Calculations on the gas-phase reaction e + GeF → F⁺ + Ge + 2e with B2GP-PLYP-D3(BJ)//ωB97X-D3(BJ) (remark: not checked against measurements; an atom's spin-orbit lowering may be too small) yield a thermochemical onset at 0 K of 22.63 eV.